Compound  Symmetry  Case  Theory  Remark  Result
ordered In₀.₇₅Al₀.₂₅N  Pm  -0.75% (100) biaxial strain  PBEsol  -  hole mass (harmonic mean over directions) 0.160 m_e; energy relative to the unstrained cell 1.618 meV/atom; mean in-plane stress, positive in tension -2.215 GPa
monoclinic zirconium dioxide  P2₁/c  -  vdW-DF-cx  doubtful  hole mass (harmonic mean over directions) 2.529 m_e
Ba1 Li4 N2  I4₁/amd  -  PBE  -  hole mass (harmonic mean over directions) 1.965 m_e
θ-aluminum oxide  -  +1% [001] uniaxial strain  mBJ  -  hole mass (harmonic mean over directions) 3.889 m_e
Cs2Sn2Cl3Br3  Pmmm  -  PBE  -  hole mass (harmonic mean over directions) 0.078 m_e; energy relative to the P-4m2 order -2.982 meV/atom
Ge1 S3 Se5 Sn3  P3m1  -  r2SCAN+rVV10  -  hole mass (harmonic mean over directions) 0.719 m_e
Al2 As1 B1 N4  Cm  -  PBE+D3(BJ)  -  hole mass (harmonic mean over directions) 1.009 m_e
Al5 Ga2 In1 N8  P4̄2m  -1.5% (001) biaxial strain  PBE  doubtful  hole mass (harmonic mean over directions) 0.563 m_e
MgPbO2  Amm2  -  PBEsol  -  hole mass (harmonic mean over directions) 0.719 m_e
Ge1 Hf2 O8 Sn1  Cmm2  at a pressure of 8 GPa  r²SCAN  -  hole mass (harmonic mean over directions) 1.786 m_e
Ge1 O6 Zr2  C2  +0.5% [001] uniaxial strain  mBJ  doubtful  hole mass (harmonic mean over directions) 4.707 m_e
As1 Bi1 Cs2 O4  C2  -  PBE+U  doubtful  hole mass (harmonic mean over directions) 3.519 m_e
ordered Cs₀.₅Li₁.₅S  P3̄m1  -1% (0001) biaxial strain  PBE  -  hole mass (harmonic mean over directions) 2.614 m_e
h-boron nitride  -  -3% (0001) biaxial strain  PBE+rVV10L  doubtful  hole mass (harmonic mean over directions) 0.888 m_e
ordered Sn₀.₂₅Si₀.₇₅O₂  P2/m  +1.5% [001] uniaxial strain  vdW-DF  -  hole mass (harmonic mean over directions) 1.488 m_e
Al2InGaO6  P-6m2  -  BLYP  doubtful  hole mass (harmonic mean over directions) 1.803 m_e
ordered Ge₀.₇₅Sn₀.₂₅O₂  C2/m  -  LDA+U  -  hole mass (harmonic mean over directions) 1.315 m_e
ordered Ge₀.₅Si₂.₅N₄  Pm  -  GLLB-SC  -  hole mass (harmonic mean over directions) 1.187 m_e
Mg1 O6 Sn2 Zn1  R3  -  PBE  -  hole mass (harmonic mean over directions) 2.055 m_e
niobium oxytrichloride  P4̄2₁m  +2.4% [100] uniaxial strain  r2SCAN+D3(BJ)  doubtful  hole mass (harmonic mean over directions) 3.192 m_e
N2 S1 Zr2  P6₃/mmc  shear strain of +0.75% between the [11̄00] and [112̄0] directions  PBEsol  -  hole mass (harmonic mean over directions) 0.447 m_e
HfSi4C5  P3m1  -  r²SCAN  -  hole mass (harmonic mean over directions) 0.444 m_e
HfGeO4  P-4m2  -  PBEsol  doubtful  hole mass (harmonic mean over directions) 1.582 m_e
Cd2 Mg1 S1 Se2  Imm2  -  PBE  doubtful  hole mass (harmonic mean over directions) 0.328 m_e